First-principles data

brookite TiO2 (Pbca), -1.5% uniaxial strain along [010] by DFT-PBE -> calculated lowest direct bandgap 2.308 eV; vs experiment: unstrained TiO2 (brookite, Pbca): band gap 3.1 eV
tetragonal La2MoSbSe2 (P-4m2, #115), P = 3 GPa by PET-OMat-S (machine-learned potential) -> volume 26.0 Å³/atom
GeCrTe3, 2D form by TPSS -> ionization energy 4.97 eV
trigonal MnFe2Ni9 (P-3m1, #164) by SevenNet-l3i5 (machine-learned potential) -> volume 11.1 Å³/atom